{"compound": "Ti3Ir2Ga3", "space_group": "#189", "method": "PBEsol+SOC", "phonon energy below which half of the resistivity at 77 K lies [meV]": 15}
{"compound": "Mn2VO6", "space_group": "P42/mnm", "method": "HSE06", "electronic permittivity": 8.78, "refractive index": 2.96, "birefringence": 0.124, "reflectance below the gap": 0.245, "electronic polarisability [Å³ per formula unit]": 14.7}
{"compound": "Ge7Si25", "space_group": "#1", "method": "HSE06+SOC", "undoped conductivity over relaxation time (600 K) [×10¹⁸ per Ω m s]": 0.00040, "undoped conductivity over relaxation time (900 K) [×10¹⁸ per Ω m s]": 0.023}
{"compound": "Y3VO6", "space_group": "Cmc21", "system": "at 600 K", "method": "r²SCAN+U", "lattice thermal conductivity (a) [W/(m K)]": 2.5, "lattice thermal conductivity (b) [W/(m K)]": 2.3, "lattice thermal conductivity (c) [W/(m K)]": 3.0}
{"compound": "Gd5Ru2O12", "space_group": "#12", "system": "temp. 300 K", "method": "r2SCAN", "lattice thermal conductivity [W/(m K)]": 9.5, "isotopically pure lattice thermal conductivity [W/(m K)]": 9.7, "lattice thermal conductivity in 100 nm grains [W/(m K)]": 5.5, "lattice thermal diffusivity [mm²/s]": 3.9, "isochoric heat capacity [MJ/(m³ K)]": 2.42, "heat capacity weighted anharmonic linewidth percent of frequency": 1.3}
{"compound": "TlSmSe2", "space_group": "#166", "system": "temp. 300 K", "method": "r²SCAN+rVV10", "lattice thermal conductivity [W/(m K)]": 1.5, "isotopically pure lattice thermal conductivity [W/(m K)]": 1.6, "lattice thermal conductivity in 100 nm grains [W/(m K)]": 1.2, "lattice thermal diffusivity [mm²/s]": 1.1, "isochoric heat capacity [MJ/(m³ K)]": 1.37, "heat capacity weighted anharmonic linewidth percent of frequency": 2.5}
{"compound": "12R-Ba4ZrRu3O12", "method": "r²SCAN and PBEsol+U", "strongest infrared line [cm-1]": 500, "strongest infrared line's intensity [km/mol]": 15494, "total infrared intensity [km/mol]": 51675}
{"compound": "Mn2Pt2O7", "space_group": "#227", "system": "temp. 300 K", "method": "r²SCAN+U", "remark": "metallic, and in good metals electrons carry most of the heat; the lattice part leaves out scattering by electrons, so may be too high", "lattice thermal conductivity [W/(m K)]": 7.9, "isotopically pure lattice thermal conductivity [W/(m K)]": 7.9, "lattice thermal conductivity in 100 nm grains [W/(m K)]": 5.2, "lattice thermal diffusivity [mm²/s]": 2.7, "isochoric heat capacity [MJ/(m³ K)]": 2.92, "heat capacity weighted anharmonic linewidth percent of frequency": 2.6}